Simulation summary

Formula	System	Theory	Sphere-integrated magnetic moment on the W after 15.43 fs [μB]	Sphere-integrated magnetic moment on the W after 32.27 fs [μB]	Sphere-integrated magnetic moment on the W after 47.24 fs [μB]	Sphere-integrated magnetic moment on the W after 68.24 fs [μB]	Sphere-integrated magnetic moment on the W after 89.24 fs [μB]	Sphere-integrated magnetic moment on the W after 116.24 fs [μB]
O-modified W(110) (4.7 O nm⁻² added to the bare surface)	recoil ejection of W from the surface, kick along the outward normal to W, 10 W-W and 2 W-O bonds to the surface, 1.15 Å below the highest atom, 0.85 nm² cell at 0 K, one trajectory at 12.58 eV recoil	r2SCAN molecular dynamics	0.00	1.11	2.22	2.84	3.31	3.80